Calculated properties

Crystal & Symmetry & Case & Functional & Remark & Average change in zinc 2p binding energy from its perfect-crystal value for 3 atoms 1.8 Å from the defect center (initial-state approximation) [eV] & Initial-state chemical shift of the zinc 2p binding energy for one atom 2.7 Å from the centre of the defect, referenced to the perfect lattice [eV] & Average change in sulfur 2p binding energy from its perfect-crystal value for 6 atoms 3.6 Å from the defect center (initial-state approximation) [eV] & Mean S 2p BE shift vs. defect-free bulk in the initial-state approximation (3 atoms 3.8 Å from the defect centre, lower-valued of 2 groups at this distance) [eV] & Initial-state ΔEB(S 2p) w.r.t. perfect crystal (avg. of 3 atoms at r = 3.8 Å from defect center, higher-valued of 2 site types at this r) [eV] \\
\hline
zinc-blende ZnS & F-43m & vacancy of S, charge 0 & r²SCAN & such values missed their lab check, which had only other elements & 0.16 & 0.64 & -0.03 & -0.11 & 0.22 \\